First-principles data

Crystal; Space group; System; Functional; Remark; Result
monoclinic ordered Ca2Al0.5Ga1.5O5; C2; -; DFT-PBEsol; -; computed energy gap 2.7 eV
monoclinic ordered Cd0.75Zn0.25S0.75Te0.25; Cm; (010) surface, 8.3 Å film; HISS; -; ionisation energy 6.7 eV
triclinic ZnCrPO5; P-1; neutral lithium in an interstitial position (Li_{i}), 32-atom cell; r2SCANh; -; "computed width of the largest electronic gap close to E_F 1.880 eV; computed ε(lowest unoccupied) − ε(highest occupied) 0.274 eV; net spin magnetisation per cell 1 μ_B; maximum site-projected spin moment 3.101 μ_B"
layered LiMoO2; R-3m; (10-10) surface, 6.4 Å film; vdW-DF; -; workfunction 3.6 eV
tetragonal Ta2Pt9Al; P4/mmm; -; DFT-r2SCAN; -; "lattice parameter a 3.949 Å; length of lattice vector c 11.84 Å"
orthorhombic PdSn; -; (110) surface, 6.6 Å film; DFT-PBEsol; -; electronic density of states near the Fermi level (within about 0.2 eV) 0.517 states/eV per atom
tetragonal VAu3; P4/nmm; (100) surface, 9.3 Å film; r2SCAN+SOC; doubtful: it includes the strain energy of another functional's geometry; specific surface energy 1.2 J/m^2
cubic BaSrSi; F-43m; (110) surface, 10.9 Å film; DFT-r2SCAN; -; E_vac − E_CBM 2.3 eV
LaIrAs2; R-3m; (11-20) surface, 10.2 Å film; GAM; -; computed energy gap 0.0 eV
monoclinic KNaZnSe2; C2/c; (001) surface, 8.1 Å film; DFT (LDA); -; E_vac − E_CBM 2.7 eV
Rb2Be8AsP5; P2/m; -; PET-MAD-S 1.6 (machine-learned potential); -; "shear sound speed (polycrystalline) 4.186 km/s; elastic Debye temperature θ_D 539.8 K"
SrNi3Ge2; P63/mmc; (10-10) surface, 6.9 Å film; DFT-PBEsol; -; specific surface energy 1.7 J/m^2
tetragonal Ti4AgIn3; I4/mmm; neutral antisite indium on the titanium sublattice (InTi), 32-atom cell; DFT-r2SCAN; -; electronic density of states near the Fermi level (within about 0.4 eV) 0.909 states/eV per atom
Pd3Au2AgSn6; C2/m; (100) surface, 6.6 Å film; HISS; -; computed energy gap 0.0 eV
Sc5Ga2Te; Fmmm; neutral Te vacancy, 32-atom cell; DFT-r2SCAN; -; electronic density of states near the Fermi level (within about 0.4 eV) 1.032 states/eV per atom
rhombohedral BaVF6; R-3m; (11-20) surface, 11.1 Å film; DFT-r2SCAN; -; E_vac − E_CBM 5.9 eV
monoclinic Au4Ag; C2/m; (110) surface, 6.9 Å film; rMS-RPBEl; doubtful: it includes the strain energy of another functional's geometry; specific surface energy 1.0 J/m^2
orthorhombic TlCO2H; Pnna; (001) surface, 11.7 Å film; DFT-PBEsol; -; ionisation energy 6.2 eV
orthorhombic NaScP2S6; Fdd2; bismuth substituting for sulfur (BiS) (site 2 of 3), 1 in 24; SOGGA; -; "net spin magnetisation per cell 1 μ_B; maximum site-projected spin moment 0.355 μ_B"
ZrPtSe2Te2; P-3m1; neutral Se-on-Te antisite, 24-atom cell, from the pure elements; PET-OMat-S (machine-learned potential); doubtful: it includes the strain energy of another functional's geometry; energy of formation -0.1 eV
hexagonal Ta2PdAl3; P63/mmc; -; HISS; -; computed energy gap 0.0 eV
tetragonal Rh3CuGa4; I4/mmm; (100) surface, 8.0 Å film; DFT-HSE06; -; electronic density of states near the Fermi level (within about 0.2 eV) 0.244 states/eV per atom
Mg2HfCu9; R-3m; Pt substituting for Cu (site 1 of 3), 1 in 36; DFT-PBEsol; -; ΔE_sub -1.0 eV
Ti6TlSnC2; Fm-3m; -; vdW-DF-cx; -; "electronic density of states near the Fermi level (within about 0.4 eV) 0.882 states/eV per atom; G_VRH 78.12 GPa; Young's modulus (Voigt–Reuss–Hill average) 201.0 GPa; formation energy referenced to the Pm-3m phases of Ti3SnC and Ti3TlC -9.718 meV atom⁻¹; Poisson's ratio (Hill) 0.286; polycrystalline longitudinal sound velocity 6.106 km/s"
tetragonal CaNbPd6; P4/mmm; neutral palladium vacancy (VPd) (next to 2 Ca, 2 Nb and 8 Pd), 32-atom cell, from the pure elements; DFT-HSE06; doubtful: it includes the strain energy of another functional's geometry; energy of formation 2.1 eV
orthorhombic Mg8Ag2In; Imm2; cadmium substituting for indium (CdIn), 1 in 4; DFT (LDA); doubtful: it includes the strain energy of another functional's geometry; ΔE_sub -0.1 eV
monoclinic CaGaI3; C2/m; (110) surface, 6.5 Å film; DFT-HSE06; -; computed energy gap 3.9 eV
tetragonal Sc2Rh5ZnB2; P4/mbm; -; DFT-r2SCAN; -; electronic density of states near the Fermi level (within about 0.4 eV) 0.347 states/eV per atom
orthorhombic Cs2CaClI3; Immm; (010) surface, 15.1 Å film; SG4; -; ionisation energy 5.4 eV
monoclinic ordered Hg0.6Zn0.4Se; Cm; lithium substituting for mercury (LiHg) (site 2 of 3), 1 in 9; DFT (LDA); doubtful: it includes the strain energy of another functional's geometry; ΔE_sub -1.2 eV
tetragonal Au2AgAl; P4/mmm; (110) surface, 4.4 Å film; LDA (VWN); doubtful: it includes the strain energy of another functional's geometry; specific surface energy 1.2 J/m^2
trigonal Mg7In2; P-31m; (10-10) surface, 9.5 Å film; WC; -; workfunction 3.3 eV